First-principles data

| Crystal | Space group | Case | measured | Method | Calculated Eg [eV] |
|---|---|---|---|---|---|
| H2InI5 | P1 | - | - | GW (G0W0@r2SCAN) | 4.29 |
| TiS2 | Pbcn | - | TiS2 (C6, P-3m1): optical gap 0.7 eV (298 K, Ti1+xS2, x near 0) | DD-RSH-CAM | 0.98 |
| PtAu5 | Cmmm | (100) biaxial strain, ε = -3.6% | - | HISS | 0.00 |
| MoAlC | P4/nmm | on the lattice of NbAlC | - | AM05 | 0.00 |